Computed values

Calculations on gaseous SbBr3 (name: antimony tribromide) with ωB97M-V without VV10//ωB97X-D3(BJ) yield a dipole moment of 2.11 D.
With r2SCAN+rVV10, we obtain for SiMe3(NMe2) adsorbed on fluorinated α-Al2O3(0001), with 15.3 bridging F per nm² (coverage 0.73 per nm², intact) a shortest nonbonded distance from adsorbate H to surface F of 2.54 Å and a largest change in Si-N bond length on adsorption of 0.013 Å.